DFT results

α-cristobalite SiO2(101) slab bearing 4.9 single silanols (≡Si-OH) per square nanometer of surface, band of the free O-H stretch of hydrogen-bonded OH2 bonded to Mg (one mode per cell) at the reacting site before the step Mg-O-H* + HfCl4 → Mg-O-HfCl3* + HCl (earlier: MgCp2 binds at O-H and loses Cp as CpH, then H2O replaces the grafted group's Cp with OH, releasing CpH), supercell cross-section 1.6 nm² by rev-vdW-DF2 (remark: not checked against measurements; other bonds also changed, which the equation doesn't show) -> IR intensity per cell with the field normal to the surface 34 km/mol